Simulation summary

compound; space group; case; method; remark; result; measured
Ge7SSe5Te; R3m; -; DFT-PBEsol; -; formation energy -0.22 eV per atom; -
Ca2Ag3; P-3m1; -; HISS; -; density of states within about 0.2 eV of the Fermi level 0.434 states/eV per atom; -
Ca2OS; R-3m; -; hybrid DFT (HSE06); -; volume 18.2 Å³ per atom; -
Zr2TiNiSi4; Pm; -; PET-OMat-S (machine-learned potential); -; formation energy -0.62 eV per atom; -
BaGa2Te4; P4/nbm; -; PET-OMAD-S (machine-learned potential); -; "lowest optical phonon at the zone centre (negative if imaginary) 26.63 cm⁻¹; mean lattice thermal conductivity at 300 K 1.227 W/(m K); lattice thermal conductivity across the c axis at 300 K 0.949 W/(m K); lattice thermal conductivity along the c axis at 300 K 1.784 W/(m K); mean lattice thermal conductivity at 300 K with a single isotope of each element 1.240 W/(m K)"; -
Nb2W2CN3; P3m1; -; DFT-PBEsol; -; volume 10.4 Å³ per atom; -
LaAlSn; P-6m2; -; AM05+SOC; -; density of states within about 0.2 eV of the Fermi level 0.212 states/eV per atom; -
arsenic trisulfide; Pnma; -; HSE06+D3(BJ); -; lowest optical phonon at the zone centre (negative if imaginary) -25.03 cm⁻¹; -
ordered Hf0.5Zr0.5N; P6_3/mmc; -; DFT (r2SCAN); -; density of states within about 0.2 eV of the Fermi level 0.071 states/eV per atom; -
Sc6Sn2O; Fm-3m; -; DFT (r2SCAN); doubtful; resistivity at 300 K 100.2 μΩ cm; -
InGa2P3; Cmc2_1; -; DFT (r2SCAN); -; volume 22.0 Å³ per atom; -
tetragonal barium peroxide; I4/mmm; -4.5% biaxial strain in the (110) plane; hybrid DFT (HSE06); -; "lattice constant a 3.783 Å; lattice constant c 6.550 Å; density 6.018 g/cm³; mean distance to the nearest neighbour 1.819 Å; shortest distance from Ba to its first shell of neighbours 2.548 Å; longest distance from Ba to its first shell of neighbours 2.870 Å"; "unstrained BaO2 (C11, tetragonal, I4/mmm): a = 3.816, c = 6.851 Å; unstrained BaO2 (tetragonal, I4/mmm): density 5.43 g/cm³"
Sr3GeO; Imma; -; DFT-PBEsol; doubtful: the gap is so narrow that the bands may be crossed or inverted; theoretical band gap 0.09 eV; -
Li2CdI4; C2/m; -; PET-OMat-S (machine-learned potential); without LO-TO splitting; highest zone-center phonon frequency 291 cm⁻¹; -
cadmium diarsenide; I4_122; +1.6% uniaxial strain along [001], other dimensions held; hybrid DFT (HSE06); -; "mean distance to the nearest neighbour 2.541 Å; shortest distance from Cd to its first shell of neighbours 2.746 Å; longest distance from Cd to its first shell of neighbours 2.746 Å"; -
HfTi2NbN4; P3m1; -; DFT (r2SCAN); -; "resistivity from phonons at 300 K (in the basal plane) 132.7 μΩ cm; resistivity from phonons at 300 K (along c) 33.58 μΩ cm; electron-phonon coupling constant λ 0.885; electrons' mean free path at 300 K 2.382 nm"; -